Calculated properties

G0W0@r²SCAN gives Li3AsO4 (Pmn21) a lifetime of electrons 15 eV above the conduction bottom by G0W0 of 7.52 fs.